[DFT (r2SCAN)] O vacancy defect near the polar-face SiO₂/4H-SiC interface, model no. 3, depth 4.4 Å in a-SiO₂ from interface 2 with the C face (0001̄) of 4H-SiC, site with 2 Si neighbours (remark: one site in one model; a metastable level in HSE06; the same calculation in HSE06 missed its lab check): defect level (+2/+1) above E_V of 4H-SiC = 0.06 eV